Calculated properties

Crystal  Space group  System  Theory  Remark  Result
FeIr2Al3  P4/mmm, #123  -  DFT-HSE06  -  calculated energy gap 0.0 eV
Ti2PdRh5  I4/mmm, #139  -  DFT-r2SCAN  -  electronic DOS in a window of about ±0.2 eV centered on the Fermi energy 0.758 states/eV per atom
Nb3Co2PdSi3  P3m1, #156  -  LAK  doubtful: it includes the strain energy of another functional's geometry  formation energy from the elements -0.1 eV/atom
monoclinic Cu2GeS3  -  -3% biaxial (100) strain at constant perpendicular cell length  DFT-r2SCAN  doubtful: two programs disagree under PBEsol  total energy per atom referenced to zero strain 22.77 meV/atom
Lu2SeO5  Aem2, #39  -  DD-RSH-CAM  -  calculated energy gap 5.9 eV
Nb2Ga3  Cmcm  -  SevenNet-0 (machine-learned potential)  without LO-TO splitting  ω_max(Γ) 298 1/cm
Sr2AgZn2Sb3  P63/mmc, #194  at p = 0.5 GPa  PET-OMat-S (machine-learned potential)  -  average volume per atom 28 Å3/atom
HgWO4  Cmcm, #63  -  DFT-PBEsol  -  calculated direct band gap 1.239 eV
Al4B2N4AsP  Cm, #8  -  r2SCAN+D3(BJ)-ATM  -  formation energy from the elements -0.9 eV/atom
Ta3WS6  R3, #146  uniaxial [11-20] strain of +2.4%, laterally clamped  PET-MAD-S 1.6 (machine-learned potential)  -  total energy per atom referenced to zero strain 5.051 meV/atom; axial stress under uniaxial loading (tensile positive) 3.558 GPa
Ba2Zr2N5  P4/mmm, #123  -  SevenNet-0 (machine-learned potential)  -  bulk modulus K 97 GPa
W2Ru3Ni  Cm, #8  -  HISS  -  electronic DOS in a window of about ±0.2 eV centered on the Fermi energy 0.629 states/eV per atom
Ta2Co3NiSi6  R3m, #160  at p = 3 GPa  MS0  -  electronic DOS in a window of about ±0.4 eV centered on the Fermi energy 0.334 states/eV per atom
Ag2Al2S3Te  C2, #5  -  DFT-HSE06  -  unit-cell parameter a 12.07 Å; lattice constant b 5.819 Å; cell parameter along the c axis 6.029 Å; mass density 4.363 g/cc; mean nearest-neighbour distance 2.382 Å; β (conventional cell) 117.5 °
NbFe2Si  Fm-3m, #225  -  SevenNet-0 (machine-learned potential)  -  softest optical mode frequency at q = 0 (negative if unstable) 136.9 1/cm
TiTe2  P63mc, #186  -  PBEsol+DMFT  -  maximum dynamically screened moment of a d shell in the paramagnetic state 0.108 μ_B; largest instantaneous d-shell moment m_inst 1.538 μ_B; quasiparticle mass enhancement 1.158